Crystal	Space group	Case	Theory	Result
NbFe3Ga2	P-3m1	(10-10) face, 10.7 Å thick	DFT-PBEsol	total magnetic moment per atom 0.34 μ_B/atom
ordered Zn0.75Hg0.25S0.75Se0.25	Amm2	-	DFT-HSE06	mean atomic volume 22.1 Å3/atom